Simulation summary

antiferrodistortive strontium titanium trioxide, lanthanum incorporated on the strontium sublattice (La(Sr)), charge +1, atom: Sr with 12 O at 2.64 to 2.90 Å, 3.9 Å from the defect / PBEsol ΔSCF on r²SCAN geometries (remark: such values missed their lab check, which had only other elements) / core-level Sr 3d binding-energy shift (relative to the perfect crystal) -0.07 eV